## NiGa2Al6 (P-62m)
r2SCAN results
bare Drude plasma energy: 6.63 eV
lowest principal unscreened plasma frequency: 5.32 eV
first (lowest) plasmon energy: 15.97 eV
quasi-static Q_LSPR (−ε_1/ε_2) at 633 nm: 0.41
total solar absorptance of an opaque surface: 27 %
luminous transmittance T_lum for a 10 nm thin film: 8 %

## NaNpMo2O8 (I-4)
r2SCAN shifted to the HSE06 gap results
long-wavelength refractive index: 2.35
clamped-ion dielectric permittivity ε(∞): 5.50
real part of the complex refractive index at 589 nm: 2.56
long-wavelength birefringence: 0.134
birefringence (λ = 589 nm): 1.015
direct absorption onset at α = 1 μm⁻¹: 1.73 eV